Q: What does r2SCAN give for Ga_Si near the Si₃N₄/Al₀.₂₅Ga₀.₇₅N heterointerface on the polar faces (within amorphous Si₃N₄, 1.9 Å from interface 1 (Al₀.₂₅Ga₀.₇₅N (0001), metal face, against Si₃N₄), 4 N neighbours at the site) (remark: one site in one model; the glass itself may hold the carrier; includes a wider rearrangement of the stack; involves a charge at which the stack's own anions bond to each other; the defect moves or rebonds away from this site; the same calculation in HSE06 missed its lab check)?
A: The Fermi level position above the Al₀.₂₅Ga₀.₇₅N VBM where the stable charge state changes between +1 and -1 is 0.99 eV.

Q: What does TASK give for an N dangling bond (backed by three Ga) with S in place of the N near the interface of SiO2 on the polar faces of Al0.25Ga0.75N (1.1 Å into the Al0.25Ga0.75N from interface 2, the N face, (000-1), of Al0.25Ga0.75N against SiO2) (remark: one site in one model; the defect moves or rebonds away from this site; the same calculation in HSE06 missed its lab check)?
A: The Fermi level position above the Al₀.₂₅Ga₀.₇₅N VBM where the stable charge state changes between +2 and 0 is 0.54 eV.

Task: estimate the TASK result for an N vacancy near the interface of Al2O3 on Al0.25Ga0.75N(0001) (0.9 Å into the Al0.25Ga0.75N from interface 2, the N face, (000-1), of Al0.25Ga0.75N against Al2O3, at a site bonded to 1 Al + 3 Ga) (remark: one site in one model; a metastable level in HSE06; the defect moves or rebonds away from this site; includes a wider rearrangement of the stack; not converged with the cell's size; the same calculation in HSE06 missed its lab check).
Answer: Fermi level position above the Al₀.₂₅Ga₀.₇₅N VBM where the stable charge state changes between +3 and +2 0.51 eV